Calculated properties

| Compound | Case | Theory | Remark | Interlayer shear mode of rigid layers [cm-1] | Interlayer breathing mode of rigid layers [cm-1] |
|---|---|---|---|---|---|
| AA-stacked bilayer 1T-CdBr2 | site letters run upward through the stack, cations lowercase and anions uppercase | optB86b-vdW | not checked against measurements | 13.4 | 25.8 |
| a bilayer of HfSSe (Se-Hf-S from the bottom) on HfSSe (S-Hf-Se from the bottom) in AbC BcA stacking | sites lettered from the bottom, anions in capitals | optB86b-vdW | not checked against measurements | 9.8 | 28.0 |
| bilayer of α-In2Se3-type Al2Se3 (fourfold side down) on α-In2Se3-type Al2Se3 (fourfold side up) in AcBbA CbBaC stacking | site letters run upward through the stack, cations lowercase and anions uppercase | rev-vdW-DF2 | not checked against measurements | 13.8 | 25.6 |